DFT results

elementary step Rh(CH2CHCH2)3* + H* → Rh(CH2CHCH2)2* + CH3CHCH2* on Rh(211) by rev-vdW-DF2 (remark: the saddle is only one stage's, and another may be higher; DFT didn't follow the whole path) => Rh-C distance in the transition state (breaking bond) 2.25 Å, C-H distance in the transition state (forming bond) 1.50 Å, magnitude of the transition state's imaginary frequency (rigid slab) 947 cm-1, net Bader charge on the adsorbate in the transition state -0.27 e, zero-point correction to the forward barrier 0.01 eV
step in which adsorbed Rh(CH3)Cl2 and adsorbed H react to give adsorbed RhCl2 and adsorbed CH4 on Al/Rh-terminated RhAl(110) by rev-vdW-DF2 => Rh-C distance in the transition state (breaking bond) 2.17 Å, C-H distance in the transition state (forming bond) 1.65 Å, magnitude of the transition state's imaginary frequency (rigid slab) 844 cm-1, net Bader charge on the adsorbate in the transition state -1.33 e, zero-point correction to the forward barrier -0.02 eV